First-principles data

- CH2CH(ads) → CH2C(ads) + H(ads) on the Mo(321) surface: optB88-vdW//rev-vdW-DF2 (remark: the same calculation in rev-vdW-DF2 missed its lab check) reaction barrier measured from the adsorbed reactant 0.40 eV
- the reaction SiCl2I* → SiCl2* + I* on Si-terminated TiSi(210) (axes b < c < a): rev-vdW-DF2 (remark: this method missed its lab check) reaction barrier measured from the adsorbed reactant 0.05 eV
- CH2CCCHCHCHCO(ads) → CH2CCCHCHCHC(ads) + O(ads) on the Rh(211) surface: RPBE//rev-vdW-DF2 reaction barrier measured from the adsorbed reactant 1.20 eV
- elementary step CHCO* + * → CH* + CO* on Ir(111): rev-vdW-DF2 (remark: this method missed its lab check) reaction barrier measured from the adsorbed reactant 0.41 eV
- the reaction CHCN* → CH* + CN* on Ni(111): rev-vdW-DF2 (remark: this method missed its lab check) reaction barrier measured from the adsorbed reactant 0.77 eV
- the reaction Ru(EtCp)2* → Ru(cyclo[C(CHCH3)CHCHCHCH])(EtCp)* + H* on Al-terminated RuAl(100): RPBE//rev-vdW-DF2 (remark: the reactant is unbound in this method, so this means little) reaction barrier measured from the adsorbed reactant 1.53 eV
- reaction Hf(N(CH3)2)2(NH)* → Hf(N(CH3)2)2* + NH* on Hf/N-terminated HfN(100): r2SCAN+rVV10//rev-vdW-DF2 (remark: the same calculation in rev-vdW-DF2 missed its lab check; the program warned about an electronic state) reaction barrier measured from the adsorbed reactant 2.14 eV
- the reaction Mo((CH3)3CN)(N(CH3)2)* → Mo((CH3)3CN)* + N(CH3)2* on Mo/N-terminated β-Mo2N(001): rev-vdW-DF2 (remark: this method missed its lab check; the program warned about an electronic state) reaction barrier measured from the adsorbed reactant 1.32 eV
- CH2CH_ads → CH2C_ads + H_ads on silicon-terminated TiSi2(111) with the C54 structure: optB88-vdW//rev-vdW-DF2 (remark: the same calculation in rev-vdW-DF2 missed its lab check) reaction barrier measured from the adsorbed reactant 1.21 eV
- surface dissociation step CH3CH* + * → CH3C* + H* on Co/Si-terminated CoSi(100): r2SCAN+rVV10//rev-vdW-DF2 (remark: the same calculation in rev-vdW-DF2 missed its lab check; the slab's lower magnetic state isn't used) reaction barrier measured from the adsorbed reactant 0.78 eV
- surface dissociation step AlH(CH3)Br* + * → Al(CH3)Br* + H* on Al/Sc-terminated Al3Sc(111): RPBE//rev-vdW-DF2 reaction barrier measured from the adsorbed reactant 0.01 eV, ETS relative to the gas-phase reactant -1.04 eV
- the reaction Cu(hfac)2* → Cu(CF3C(O)CC(CF3)O)(hfac)* + H* on Al-terminated θ-CuAl2(001) precovered with 1.1 hfac per nm², 1.83 nm² cell, hfac: hexafluoroacetylacetonate: rev-vdW-DF2 (remark: this method missed its lab check on clean surfaces' barriers; the surface itself rearranges; the layer rearranges into a higher form than its reference, and a lower one may exist) reaction barrier measured from the adsorbed reactant 2.59 eV, ETS relative to the gas-phase reactant -3.07 eV, difference in gas-referenced transition-state energy between the covered and clean surfaces (covered − clean) 0.84 eV